RPBE run on AuPt₆Sb (Fm3̄m, no. 225), (111) face finished: E_ads(O) from RPBE = 1.77 eV, adsorption energy of OH calculated with the RPBE functional = 0.49 eV, RPBE adsorption energy of O relative to that of OH = 1.28 eV
RPBE run on AgPd₅Te₂ (I4/mmm, no. 139), (001) face finished: E_ads(O) from RPBE = 2.23 eV, adsorption energy of OOH calculated with the RPBE functional = 4.41 eV, RPBE adsorption energy of O relative to that of OOH = -2.18 eV
RPBE run on Pd₄Sn (I4/m, no. 87), (121) face finished: E_ads(O) from RPBE = 1.66 eV, adsorption energy of OH calculated with the RPBE functional = 0.75 eV, RPBE adsorption energy of O relative to that of OH = 0.90 eV
RPBE run on maldonite (Au₂Bi), (111) face finished: E_ads(O) from RPBE = 1.35 eV, adsorption energy of OH calculated with the RPBE functional = 0.53 eV, RPBE adsorption energy of O relative to that of OH = 0.82 eV
RPBE run on Au₈Mg (C2/m, no. 12), (001) face finished: E_ads(O) from RPBE = 2.81 eV
RPBE run on RhSbTe (P2₁3, no. 198), (100) face finished: E_ads(O) from RPBE = 1.45 eV, adsorption energy of OH calculated with the RPBE functional = 0.31 eV, RPBE adsorption energy of O relative to that of OH = 1.15 eV
RPBE run on LuNi₄Sn (F4̄3m, no. 216), (100) face finished: E_ads(O) from RPBE = -0.52 eV
RPBE run on ThCuGe (P63/mmc), (10-12) surface finished: E_ads(O) from RPBE = -2.67 eV
RPBE run on Ag₆Ge₃Ni₁₇ (P1̄, no. 2), (001) face finished: E_ads(O) from RPBE = 2.39 eV, adsorption energy of OOH calculated with the RPBE functional = 4.00 eV, RPBE adsorption energy of O relative to that of OOH = -1.61 eV
RPBE run on Ga₂LaNi (Cmcm, no. 63), (010) face finished: E_ads(O) from RPBE = -2.10 eV
RPBE run on Pd4Tl (I4/m), (121) surface finished: E_ads(O) from RPBE = 1.76 eV, adsorption energy of OH calculated with the RPBE functional = 0.86 eV, RPBE adsorption energy of O relative to that of OH = 0.90 eV
RPBE run on La2Cu2In (P4/mbm), (201) surface finished: E_ads(O) from RPBE = -2.03 eV, adsorption energy of CH₃ calculated with the RPBE functional = 0.48 eV, RPBE adsorption energy of O relative to that of CH₃ = -2.51 eV
RPBE run on PbRh₂Te (P6̄m2, no. 187), (101̄0) face finished: E_ads(O) from RPBE = 1.44 eV, adsorption energy of OH calculated with the RPBE functional = 0.51 eV, RPBE adsorption energy of O relative to that of OH = 0.93 eV
RPBE run on bcc wolfram, (110) face finished: E_ads(O) from RPBE = -1.52 eV
RPBE run on AcGe₂Ni (Cmcm, no. 63), (110) face finished: E_ads(O) from RPBE = -1.41 eV
RPBE run on Pd8AuBi (P4/m), (121) surface finished: E_ads(O) from RPBE = 1.43 eV, adsorption energy of OH calculated with the RPBE functional = 0.86 eV, RPBE adsorption energy of O relative to that of OH = 0.57 eV